First-principles data

Calculations on a neutral Sc vacancy (site 2 of 2) in Sc2YInAl2N6 [P1] (36-atom cell) with HSE06 yield a calculated width of the largest electronic gap close to E_F of 1.446 eV, a calculated gap between the highest occupied and lowest unoccupied levels of 0.549 eV, a cell spin magnetic moment of 3 μB and a max. atomic spin moment m_s of 0.597 μB. Calculations on a neutral Cr-on-Li antisite defect in monoclinic lithium chromite [C2/m, monoclinic] (simulation box of 32 atoms) with HSE06 (remark: doubtful: the moment doesn't fit the electron count, so bands are partly filled on this k-mesh) yield a calculated width of the largest electronic gap close to E_F of 1.742 eV, a calculated gap between the highest occupied and lowest unoccupied levels of 0.000 eV, a cell spin magnetic moment of 4 μB and a max. atomic spin moment m_s of 3.670 μB. Calculations on alpha-quartz silicon(IV) oxide with PBE yield a calculated width of the largest electronic gap close to E_F of 5.672 eV and a calculated gap between the highest occupied and lowest unoccupied levels of 5.672 eV. In experiments on it, the band gap is 8.9 eV (hexagonal, direct). With LDA, we obtain for a neutral vacant Ba site in cubic perovskite BaMoO3 (simulation box of 35 atoms) a density of electronic states g(E) within roughly 0.4 eV on either side of the Fermi level of 0.363 states/eV per atom. Calculations on the (100) surface of RuGeS [Pmn21] (7.4 Å film) with PBE (remark: doubtful: the gap is so narrow that the bands may be crossed or inverted) yield a calculated minimum direct energy gap of 0.090 eV. With PBEsol, we obtain for the rhombohedral YTeF(11-20) surface [R-3m, rhombohedral] (6.1 Å thin film) a mean NN distance of 2.551 Å, a vertical distance between the film's topmost and bottommost nuclei of 4.855 Å and a minimum nearest-neighbour distance of 2.145 Å. Calculations on hexagonal HfCr2 [P63/mmc, hexagonal] with PBEsol yield a V/N of 14.3 A^3/atom. Calculations on a neutral vacant Cl site in vacancy-ordered double perovskite cesium chlorostannate (36-atom host supercell, chemical potentials taken from the elemental phases) with PBEsol yield a defect formation energy of 2.23 eV. With rVV10, we obtain for the (110) surface of PbSn4Se5 [I4/mmm] (9.0 Å film) (remark: doubtful: it includes the strain energy of another functional's geometry) a surface formation energy of 0.35 J/m2. Calculations on spinel SiGe2N4 with PBEsol yield a V/N of 9.4 A^3/atom. Calculations on the hexagonal diamond elemental tin(0001) surface [P63/mmc, hexagonal] (11.6 Å thick hydrogen-passivated film) with RPBE (remark: doubtful) yield a density of electronic states g(E) within roughly 0.2 eV on either side of the Fermi level of 0.022 states/eV per atom. With PBE, we obtain for Pb3Hf2TiO9 [Cm] a ρ of 9.264 g/cc, a mean NN distance of 2.084 Å, a unit-cell parameter a of 10.17 Å, a b-axis lattice constant of 5.794 Å, a lattice parameter c of 7.123 Å and a β (conventional cell) of 90.75 degrees.